Computed values

CdSe2Sn (P4/mmm) / r²SCAN / density: 6.452 g/cm³ / mean distance to the nearest neighbour: 2.924 Å / lattice constant a: 4.138 Å / lattice constant c: 5.849 Å / mean distance from the Cd site to its 6 nearest neighbours: 2.925 Å
Au2I4KTl (I222), -1.2% biaxial strain in the (010) plane / PET-MAD-S 1.6 (machine-learned potential) / volume: 38.3 Å³ per atom